Simulation summary

Compound & Symmetry & Case & Theory & Hole mass (harmonic mean over directions) [m_e] \\
\hline
calcium aluminum zirconium oxide (CaAl$_2$ZrO$_6$) & R32, No. 155 & pressure: 3 GPa & PBEsol & 0.962 \\